Relaxed structures from a DFT study of an interstitial O2 molecule in amorphous In-Zn oxide (In:Zn = 1:3)

They can include metastable forms and reference structures, such as a clean host or a free molecule. Learned potentials proposed many of the starting structures, and made any amorphous part.

A periodic cell (In18O83Zn54, net moment 2 μB), relaxed in r2SCAN:
155
Lattice="12.3941 0 0 0 12.3941 0 0 0 12.3941" pbc="T T T"
Zn 9.246 0.635 0.307
O 10.252 9.461 0.256
O 5.802 9.638 0.261
Zn 10.208 7.518 0.491
Zn 1.314 8.319 0.45
O 8.833 2.791 0.696
Zn 8.898 4.778 0.668
O 0.695 4.763 0.845
O 8.129 11.543 0.907
Zn 1.621 12.039 0.928
O 0.66 1.461 1.141
O 8.095 8.297 1.137
O 6.925 4.905 1.186
O 5.299 9.007 1.202
O 12.344 11.159 1.328
O 4.678 11.622 1.257
Zn 6.494 12.364 1.333
O 5.729 1.799 1.375
In 6.585 6.938 1.522
O 12.097 7.707 1.47
O 3.273 4.561 1.684
O 10.045 5.87 1.692
Zn 3.043 6.667 1.93
O 2.483 8.782 1.988
Zn 3.978 0.958 2.077
Zn 7.133 3.08 2.05
In 1.481 3.168 2.052
O 10.12 0.834 2.197
In 11.383 9.586 2.15
Zn 10.27 2.746 2.252
In 12.152 5.797 2.432
Zn 3.609 10.331 2.39
Zn 11.955 0.331 2.481
O 4.884 6.696 2.736
O 2.552 11.953 2.671
O 11.945 3.536 2.956
Zn 4.726 4.649 2.971
Zn 8.232 8.956 2.957
Zn 8.898 12.02 3.058
O 2.851 2.104 3.204
O 7.023 0.133 3.274
O 8.824 3.527 3.344
O 9.73 10.184 3.312
O 1.623 6.314 3.372
O 7.755 7.054 3.449
O 5.974 3.327 3.734
In 9.155 5.557 3.679
Zn 1.658 8.322 3.698
O 4.656 9.855 3.997
O 12.275 9.026 4.095
Zn 6.088 11.088 4.171
Zn 4.818 7.847 4.317
O 0.007 0.182 4.363
Zn 2.087 0.389 4.417
O 11.123 5.768 4.356
Zn 6.406 1.575 4.451
O 7.447 9.725 4.679
Zn 3.432 3.067 4.761
Zn 11.985 3.937 4.886
O 4.202 4.818 4.966
Zn 0.265 10.681 5.031
O 2.983 8.01 5.147
Zn 8.942 2.967 5.175
Zn 11.456 7.535 5.206
O 9.209 12.328 5.322
O 1.499 3.875 5.369
In 2.317 5.889 5.376
Zn 7.7 7.296 5.39
Zn 6.151 4.293 5.545
In 9.449 10.123 5.472
O 8.012 5.272 5.647
O 2.087 11.089 5.606
O 5.926 0.079 5.673
Zn 3.544 9.849 5.7
O 9.598 7.969 5.771
O 3.212 1.48 5.897
O 10.708 2.805 5.869
O 7.327 2.498 5.997
O 5.895 7.629 6.01
In 11.108 0.631 6.109
O 0.534 6.92 6.304
O 11.235 10.763 6.437
Zn 6.454 9.48 6.495
Zn 7.692 12.265 6.474
In 1.698 2.55 7.049
O 0.608 0.811 7.089
O 4.89 10.443 7.102
In 4.525 0.343 7.199
O 8.199 9.788 7.332
O 3.077 6.19 7.369
Zn 4.988 6.608 7.452
Zn 1.805 7.856 7.524
Zn 1.709 11.456 7.474
O 5.973 4.852 7.603
Zn 10.61 3.293 7.845
In 8.109 5.143 7.755
Zn 11.825 6.343 7.824
Zn 9.261 8.145 7.768
Zn 7.438 2.017 7.865
O 0.282 3.877 7.993
O 10.263 5.285 8.197
O 2.425 9.499 8.187
O 10.562 1.278 8.257
Zn 11.285 10.1 8.309
O 5.577 1.777 8.402
O 7.67 12.385 8.387
O 11.018 8.176 8.541
O 2.974 3.13 8.646
O 3.085 12.32 8.646
O 8.588 3.3 8.663
Zn 4.343 9.526 8.7
Zn 12.252 0.564 8.943
In 2.095 5.14 8.925
O 8.159 6.952 8.877
O 5.19 7.781 9.038
O 0.403 11.121 8.974
In 4.957 3.708 9.089
O 0.948 6.897 9.067
Zn 8.217 10.544 9.142
Zn 9.702 0.302 9.748
O 10.08 10.775 9.683
Zn 0.028 3.24 9.786
Zn 6.537 0.633 9.92
Zn 9.654 6.123 9.957
Zn 6.91 7.896 10.089
O 3.879 5.318 10.237
Zn 12.102 7.843 10.223
In 1.895 10.302 10.167
In 2.884 1.213 10.327
O 0.799 1.541 10.284
O 7.443 9.637 10.599
O 1.102 4.596 10.67
O 3.858 9.573 10.689
O 8.23 1.056 10.839
In 8.793 3.037 10.82
O 6.205 3.39 10.767
O 4.972 0.481 10.946
In 4.136 7.39 10.875
O 10.967 3.255 11.124
O 8.503 5.087 11.16
O 10.96 6.621 11.268
O 0.486 9.258 11.313
O 10.789 0.216 11.526
Zn 11.219 10.692 11.517
Zn 6.513 5.079 11.57
O 2.395 11.83 11.571
Zn 11.872 4.968 11.747
O 6.031 6.931 11.72
O 3.3 2.652 11.798
Zn 4.326 11.221 11.769
Zn 12.028 1.612 11.922
Zn 5.193 2.232 12
In 2.686 4.676 12.024
O 2.705 6.9 12.322
Zn 8.322 9.868 12.313

A periodic cell (In18O83Zn54, net moment 2 μB), relaxed in HSE06:
155
Lattice="12.3941 0 0 0 12.3941 0 0 0 12.3941" pbc="T T T"
O 5.666 9.546 0.213
Zn 9.246 0.674 0.319
O 10.213 9.386 0.306
Zn 10.426 7.478 0.426
Zn 1.352 8.336 0.459
O 8.866 2.801 0.689
Zn 8.923 4.779 0.66
O 0.716 4.76 0.843
O 8.14 11.586 0.905
Zn 1.582 12.028 0.932
O 5.039 8.914 1.011
O 0.639 1.456 1.137
O 6.964 4.922 1.176
O 7.782 8.513 1.251
O 12.307 11.129 1.342
O 4.678 11.607 1.255
Zn 6.481 12.354 1.348
O 5.736 1.807 1.364
In 6.587 6.919 1.548
O 12.15 7.712 1.502
O 10.079 5.902 1.647
O 3.292 4.568 1.655
Zn 3.059 6.66 1.927
Zn 7.136 3.094 2.038
In 1.489 3.153 2.014
O 2.484 8.786 2.011
Zn 3.979 0.951 2.071
O 10.12 0.846 2.225
In 11.358 9.568 2.186
Zn 10.284 2.747 2.275
In 12.192 5.785 2.435
Zn 3.566 10.364 2.447
Zn 11.943 0.317 2.488
O 4.896 6.695 2.748
O 2.524 11.987 2.669
O 11.976 3.548 2.946
Zn 4.713 4.635 2.979
Zn 8.153 9.016 3.023
Zn 8.89 12.008 3.038
O 2.861 2.136 3.171
O 7.018 0.127 3.286
O 8.85 3.573 3.334
O 9.723 10.179 3.345
O 1.645 6.298 3.379
O 7.797 7.045 3.449
In 9.195 5.584 3.636
O 5.998 3.335 3.728
Zn 1.655 8.304 3.707
O 4.655 9.859 4.005
O 12.276 9.025 4.1
Zn 6.075 11.103 4.21
O 11.139 5.777 4.325
Zn 4.815 7.854 4.329
O 12.382 0.178 4.375
Zn 2.063 0.377 4.428
Zn 6.433 1.58 4.453
O 7.437 9.76 4.742
Zn 3.386 3.061 4.761
Zn 11.996 3.924 4.877
O 4.197 4.796 4.962
Zn 0.247 10.681 5.048
Zn 8.933 3.068 5.189
Zn 11.457 7.537 5.205
O 2.985 8.005 5.162
O 1.5 3.876 5.395
In 2.329 5.879 5.377
Zn 7.72 7.261 5.388
O 9.211 12.311 5.359
Zn 6.154 4.282 5.545
In 9.443 10.126 5.501
O 2.075 11.074 5.611
O 5.915 0.099 5.69
O 8.045 5.242 5.657
Zn 3.547 9.853 5.711
O 9.601 7.973 5.776
O 3.192 1.473 5.894
O 10.705 2.806 5.859
O 7.342 2.495 5.998
O 5.919 7.613 6.008
In 11.093 0.634 6.111
O 0.541 6.905 6.285
O 11.226 10.76 6.45
Zn 6.458 9.458 6.534
Zn 7.682 12.264 6.486
O 0.596 0.818 7.075
In 1.693 2.541 7.056
O 4.892 10.444 7.111
In 4.524 0.37 7.199
O 3.091 6.18 7.356
O 8.209 9.767 7.363
Zn 5.001 6.607 7.458
Zn 1.824 7.845 7.5
Zn 1.716 11.457 7.48
O 5.983 4.85 7.609
Zn 10.624 3.293 7.831
In 8.111 5.14 7.759
Zn 11.844 6.327 7.811
Zn 9.278 8.13 7.775
Zn 7.449 2.027 7.868
O 0.285 3.865 7.995
O 10.267 5.286 8.173
O 2.41 9.494 8.193
O 10.566 1.276 8.265
Zn 11.279 10.108 8.322
O 5.582 1.791 8.39
O 7.667 12.39 8.398
O 11.039 8.175 8.532
O 2.984 3.149 8.618
O 3.086 12.357 8.628
O 8.596 3.314 8.665
Zn 4.322 9.536 8.708
Zn 12.258 0.554 8.926
In 2.118 5.137 8.913
O 8.166 6.937 8.877
O 0.973 6.875 9.035
O 5.19 7.795 9.038
O 0.411 11.117 8.974
In 4.958 3.709 9.08
Zn 8.215 10.542 9.159
O 10.081 10.768 9.706
Zn 9.697 0.296 9.755
Zn 0.079 3.231 9.788
Zn 6.535 0.667 9.922
Zn 9.674 6.103 9.935
Zn 6.917 7.899 10.089
O 3.882 5.325 10.221
Zn 12.147 7.833 10.181
In 1.873 10.288 10.173
In 2.878 1.207 10.329
O 0.807 1.523 10.27
O 7.44 9.636 10.616
O 1.143 4.594 10.662
O 3.822 9.572 10.688
O 8.234 1.095 10.824
In 8.842 3.042 10.808
O 6.172 3.406 10.759
O 4.952 0.501 10.925
In 4.149 7.384 10.861
O 10.992 3.243 11.105
O 8.532 5.073 11.15
O 11.027 6.577 11.204
O 0.481 9.237 11.317
O 10.774 0.199 11.543
Zn 6.545 5.078 11.562
Zn 11.165 10.662 11.555
O 2.354 11.831 11.562
Zn 11.913 4.929 11.734
O 6.034 6.919 11.709
O 3.28 2.653 11.786
Zn 4.276 11.271 11.764
Zn 12.031 1.581 11.899
Zn 5.176 2.242 11.999
In 2.714 4.686 12.011
O 2.731 6.905 12.313
Zn 8.294 9.885 12.342
